Computed values

At the r²SCAN level, an isolated sheet of PtSSe (+3% biaxial strain in its plane) shows an electron affinity (EA) of 4.63 eV.